Simulation summary

Formula; Space group; Case; Method; Remark; Result
AlN; -; (O_{N}–Zr_{Al}) defect complex, charge 0, spin 1, about Cs symmetry, nucleus: Al with 4 N at 1.87 to 1.91 Å, 2.9 Å from the atom with the most spin, mean of 2 alike; HSE06; the ground state is unsure; "quadrupole coupling eQVzz/h of ²⁷Al -2.48 MHz; field-gradient asymmetry η 0.05; net spin on the atom (in its Voronoi cell) 0.049 electrons; net s spin on the atom (in its PAW sphere) 0.001 electrons; net p spin on the atom (in its PAW sphere) 0.001 electrons; net d spin on the atom (in its PAW sphere) 0.009 electrons"
α-Al2O3; R-3c; Ca on Al's site next to La on Al's site, charge 0, spin 1/2, about C1 symmetry, nucleus: Al with 6 O at 1.86 to 1.99 Å, 1.86 Å from the atom with the most spin; DD-PBE0 on HSE06 geometries; the sign means little, as η is near 1; quadrupole coupling eQVzz/h of ²⁷Al -2.63 MHz
HfZrO4; Pc; Al on Zr's site next to Si on Hf's site, polar orthorhombic phase, Hf and Zr in alternate (001) planes, charge 0, spin 1/2, about C1 symmetry, nucleus: Al with 6 O at 1.91 to 2.12 Å, part of the defect, 4.34 Å from the atom with the most spin; HSE06; a lower, rearranged state exists; "quadrupole coupling eQVzz/h of ²⁷Al 3.29 MHz; field-gradient asymmetry η 0.64; net spin on the atom (in its Voronoi cell) 0.000 electrons"